DFT results

Ta2VMnCo2 (C2/m) was studied in r2SCAN meta-GGA (remark: doubtful), where its density equals 12.09 g/cm³, its mean distance to the nearest neighbour equals 2.528 Å, its lattice constant a equals 8.262 Å, its lattice constant b equals 4.942 Å, its lattice constant c equals 4.766 Å and its β of the conventional cell equals 124.3 °.

Within HSE06 hybrid DFT, Al2SSe2 (Imm2) (on the lattice of Ga2SSe2) is found to have a calculated smallest direct gap of 3.284 eV.

YScAs2 (R-3m) was studied in PET-OMAD-S (machine-learned potential) (remark: without LO-TO splitting), where its highest zone-center phonon frequency equals 265 cm-1.

Cu3Cd (Pm-3m) was studied in DFT (PBEsol), where its electron-phonon coupling constant λ equals 0.224 and its electrons' mean free path at 300 K equals 21.82 nm.

Within HSE06 hybrid DFT, MgHfAg4 (Cmmm, No. 65) (pressure: 3 GPa) is found to have a lowest optical phonon at the zone centre (negative if imaginary) of 32.52 cm⁻¹.

CsGaSe2 (C2, No. 5) was studied in HSE06 hybrid DFT, where its calculated band gap equals 3.42 eV.

MgBe3O4 (Cm, No. 8) was studied in DFT (PBEsol), where its volume equals 8.1 Å³/atom.

LaAuZnAs2 (P3m1, No. 156) was studied in DFT (PBEsol), where its lowest optical phonon at the zone centre (negative if imaginary) equals 43.52 cm⁻¹.